Computed values

- D022 niobium trialuminide, Al-site Ge (Ge(Al)) (site 2 of 2), 1 in every 27 substituted: LDA density of electronic states g(E) within roughly 0.4 eV on either side of the Fermi level 0.189 states/eV per atom